Computed values

cubic Y2O3 (Ia-3, cubic), point defect F_{O}, charge -1 | DFT (r2SCAN) (remark: such values missed their lab check, which had only other elements) | mean initial-state Y 3d binding energy shift of 2 atoms at 1.9 Å from the defect centre, relative to the pristine crystal -0.10 eV | initial-state ΔBE(Y 3d) vs. defect-free crystal (single atom at r = 3.1 Å from defect center) -0.25 eV | initial-state ΔBE(Y 3d) vs. defect-free crystal (single atom at r = 3.2 Å from defect center) -0.10 eV | Y 3d binding energy shift from the defect-free crystal in the initial-state approximation, for one atom 3.3 Å from the defect centre (lower value of 2 site types at this distance) -0.39 eV | initial-state Y 3d core-level binding energy shift relative to the pristine crystal for an atom 3.3 Å from the defect center (higher value of 2 inequivalent site types at that distance) -0.09 eV | initial-state ΔBE(Y 3d) vs. defect-free crystal (single atom at r = 4.1 Å from defect center) -0.34 eV